Simulation summary

compound	symmetry	system	method	remark	result
CaLaPdZn	F-43m	-	HSE06	-	density of states within about 0.2 eV of the Fermi energy 0.706 states/eV per atom; avg. Fermi velocity vF 5.017 10⁵ m/s; shear modulus (VRH average) 20.80 GPa; isotropic Young's modulus in the Voigt–Reuss–Hill (VRH) scheme 54.98 GPa; elastic stiffness constant C11 77.50 GPa; elastic stiffness constant C12 38.18 GPa
Ta2Pb	I4/mmm	-	HSE06	-	density of states within about 0.2 eV of the Fermi energy 0.295 states/eV per atom; avg. Fermi velocity vF 6.202 10⁵ m/s
ZnPt₂In	Pmm2	biaxially strained by +1% in the (010) plane	r2SCAN+SOC	-	density of states within about 0.2 eV of the Fermi energy 0.267 states/eV per atom; avg. Fermi velocity vF 10.31 10⁵ m/s; energy difference ΔE with respect to the unstrained lattice 2.258 meV atom⁻¹; mean biaxial stress (tension positive) 2.115 GPa
NiAu₂Zn	Pmmm	-	PBEsol	-	density of states within about 0.2 eV of the Fermi energy 0.487 states/eV per atom; avg. Fermi velocity vF 6.018 10⁵ m/s
ScSnTe	P4/nmm	2 GPa	HSE06	-	density of states within about 0.2 eV of the Fermi energy 0.357 states/eV per atom
PdAuIn₂	P4/mmm	15 GPa	WC+SOC	-	density of states within about 0.2 eV of the Fermi energy 0.241 states/eV per atom; avg. Fermi velocity vF 11.09 10⁵ m/s
Ga3AlN2As2	Cm	-	r2SCAN+SOC	-	density of states within about 0.2 eV of the Fermi energy 0.099 states/eV per atom
α-tin	-	-	WC	-	density of states within about 0.2 eV of the Fermi energy 0.083 states/eV per atom
Ta₂NbW₅	P-4m2	-	rev-vdW-DF2	-	density of states within about 0.2 eV of the Fermi energy 0.496 states/eV per atom
LaPd₄Zn	Cmmm	-4.5% (100) biaxial strain, out-of-plane dimension fixed	PBEsol	-	density of states within about 0.2 eV of the Fermi energy 0.363 states/eV per atom; energy difference ΔE with respect to the unstrained lattice 82.21 meV atom⁻¹; mean biaxial stress (tension positive) -18.76 GPa
iron monoboride	P-6m2	+2.25% (11-20) biaxial strain, out-of-plane dimension fixed	LDA	-	density of states within about 0.2 eV of the Fermi energy 0.463 states/eV per atom; avg. Fermi velocity vF 3.486 10⁵ m/s; energy difference ΔE with respect to the unstrained lattice 19.27 meV atom⁻¹; mean biaxial stress (tension positive) 16.90 GPa
TaAg₂Cu₃	P4mm	8 GPa	HSE06	-	density of states within about 0.2 eV of the Fermi energy 0.427 states/eV per atom
hexagonal Ni₃Sn	-	-	LDA	-	density of states within about 0.2 eV of the Fermi energy 0.596 states/eV per atom
Zr₅VAu₂	P-4m2	-	r2SCAN	not the ground state	density of states within about 0.2 eV of the Fermi energy 0.720 states/eV per atom; near-EF spin polarization -9.00 %; largest atomic spin magnetic moment 2.352 μB
BaPtIn₅	P4/mmm	-	HSE06	doubtful: the k-mesh, or the interpolation on it, may be too coarse	density of states within about 0.2 eV of the Fermi energy 0.411 states/eV per atom
boron arsenide	Fm-3m	-	PBEsol	-	density of states within about 0.2 eV of the Fermi energy 0.386 states/eV per atom; avg. Fermi velocity vF 12.34 10⁵ m/s; total energy per atom referenced to the zinc-blende (B3) structure 836.7 meV atom⁻¹
AlCoB	P4/nmm	-	PBEsol	-	density of states within about 0.2 eV of the Fermi energy 0.417 states/eV per atom; shear modulus (VRH average) 123.3 GPa; isotropic Young's modulus in the Voigt–Reuss–Hill (VRH) scheme 307.2 GPa; elastic stiffness constant C11 331.6 GPa; elastic stiffness constant C12 131.2 GPa; elastic stiffness constant C13 130.0 GPa
Ta₂Ru	P4/mmm	-	HSE06	-	density of states within about 0.2 eV of the Fermi energy 0.445 states/eV per atom
AuSn	P2₁/m	-	MS0	-	density of states within about 0.2 eV of the Fermi energy 0.409 states/eV per atom; avg. Fermi velocity vF 9.937 10⁵ m/s
VNi₅	C2/m	uniaxially strained by +0.5% along [001]	r2SCAN	-	density of states within about 0.2 eV of the Fermi energy 0.996 states/eV per atom
CaNiZn4	P-6m2	on the lattice of CaNiCu4	LDA	-	density of states within about 0.2 eV of the Fermi energy 0.480 states/eV per atom
T′-lanthanum cuprate	-	-2.25% (100) biaxial strain, out-of-plane dimension fixed	HSE06	-	density of states within about 0.2 eV of the Fermi energy 0.083 states/eV per atom; energy difference ΔE with respect to the unstrained lattice 14.36 meV atom⁻¹; mean biaxial stress (tension positive) -7.549 GPa
CoAg₇	I4/mmm	cell parameters taken from CoPd₇	optB86b-vdW	-	density of states within about 0.2 eV of the Fermi energy 0.590 states/eV per atom; near-EF spin polarization -53.97 %; largest atomic spin magnetic moment 1.454 μB
LaMgGa₂Al	I-4m2	-	PBEsol	-	density of states within about 0.2 eV of the Fermi energy 0.488 states/eV per atom; shear modulus (VRH average) 43.83 GPa; isotropic Young's modulus in the Voigt–Reuss–Hill (VRH) scheme 108.6 GPa; elastic stiffness constant C11 121.1 GPa; elastic stiffness constant C12 43.86 GPa; elastic stiffness constant C13 45.30 GPa